DFT results

B₄W [Immm], point defect v_W (q = 0), +1.5% biaxial strain in the (001) plane, 40-atom supercell by optB88-vdW => electronic DOS in a window of about ±0.4 eV centered on the Fermi energy 0.195 states/eV per atom
N₆NbTa₅ [P-6], point defect v_Ta (q = 0) (site 3 of 4), cell size N_atoms = 36 by LAK => electronic DOS in a window of about ±0.4 eV centered on the Fermi energy 0.178 states/eV per atom